Computed values

With r2SCAN meta-GGA, we obtain for Rh<sub>Zr</sub> in monoclinic ZrO<sub>2</sub> a nearest-neighbour Rh–O distance, charge state +4 of 1.87 Å, an off-centre displacement of the Rh atom at charge +4 of 0.45 Å, a nearest-neighbour Rh–O distance, charge state +2 of 1.86 Å, an off-centre displacement of the Rh atom at charge +2 of 0.28 Å, a nearest-neighbour Rh–O distance, charge state -3 of 1.99 Å and an off-centre displacement of the Rh atom at charge -3 of 0.89 Å.
Calculations on Rh<sub>Y</sub> in cubic Y<sub>2</sub>O<sub>3</sub> (space group Ia-3) (substitutional site 8a, coordination number 6 with O ligands, mean bond length at the site 2.28 Å) with DD-RSH-CAM (remark: this charge state isn't settled) yield a nearest-neighbour Rh–O distance, charge state -3 of 2.05 Å, an off-centre displacement of the Rh atom at charge -3 of 1.24 Å, a nearest-neighbour Rh–O distance, charge state -4 of 2.07 Å and an off-centre displacement of the Rh atom at charge -4 of 1.39 Å.
With DD-RSH-CAM, we obtain for Rh on In's site in ZnInGaO4 (space group R3m) a nearest-neighbour Rh–O distance, charge state 0 of 2.07 Å and an off-centre displacement of the Rh atom at charge 0 of 0.01 Å.
Calculations on Rh<sub>Ta</sub> in B-Ta<sub>2</sub>O<sub>5</sub> (space group C2/c) with DD-RSH-CAM yield a nearest-neighbour Rh–O distance, charge state +3 of 1.75 Å, an off-centre displacement of the Rh atom at charge +3 of 0.19 Å, a nearest-neighbour Rh–O distance, charge state +2 of 1.79 Å, an off-centre displacement of the Rh atom at charge +2 of 0.23 Å, a nearest-neighbour Rh–O distance, charge state +1 of 1.76 Å and an off-centre displacement of the Rh atom at charge +1 of 0.18 Å.